Computed values

Compound; Space group; Functional; Result
TiMnNiAl; F-43m, No. 216; DFT-r2SCAN; "wavelength (dip in reflectance) 520 nm; reflectance (dip in reflectance) 43 %"
BaPbGeO4; P212121; DFT-r2SCAN; "nearest neighbours (Ge–O) 1.74 Å; nearest neighbours (Pb–O) 2.25 Å; nearest neighbours (Ba–O) 2.63 Å"
CsNaBaBr4; P2_1/m, No. 11; r2SCAN+rVV10; "field gradient Vzz (Cs) -4.51 ×10²¹ V/m²; field gradient's asymmetry (Cs) 0.09; quadrupole coupling size (Cs) 0.374 MHz; highest NQR line (Cs) 0.080 MHz; field gradient Vzz (Na) -0.68 ×10²¹ V/m²; field gradient's asymmetry (Na) 0.43"
PdSiS; Pca21; DFT-r2SCAN; distance to the next valence band 0.00 eV
Fr2CuCr4O14·2H2O; P-1; r2SCAN+U; "electrons per atom (filled shells, Cu 3d) 9.1; band centre from the valence band top (filled shells, Cu 3d) -2.93 eV; electrons per atom (filled shells, Cr 3d) 3.9; band centre from the valence band top (filled shells, Cr 3d) -3.58 eV; electrons per atom (filled shells, O 2p) 4.7; band centre from the valence band top (filled shells, O 2p) -2.32 eV"
Mg6InSn5; Immm, No. 71; DFT-r2SCAN; "states at the Fermi level per eV per atom of its element (In 5s) 0.086; states at the Fermi level per eV per atom of its element (In 5p) 0.37; states at the Fermi level per eV per atom of its element (Sn 5s) 0.053; states at the Fermi level per eV per atom of its element (Sn 5p) 0.37"
Na3CeNp2N6; C2/m, No. 12; DFT-r2SCAN; "plasma frequency 1.30 eV; rms Fermi velocity 3.36 ×10⁵ m/s; resistivity times mean free path 97.7 ×10⁻¹⁶ Ω m²; lowest plasma frequency 0.02 eV; highest plasma frequency 2.25 eV; resistivity times mean free path along best axis 32.6 ×10⁻¹⁶ Ω m²"
GeSbSe; C2/m, No. 12; r2SCAN+rVV10; "elastic constant (C44) 20.4 GPa; elastic constant (C55) 15.0 GPa; elastic constant (C66) 8.2 GPa; elastic constant (C15) 1.7 GPa; elastic constant (C25) -3.0 GPa; elastic constant (C35) 8.3 GPa"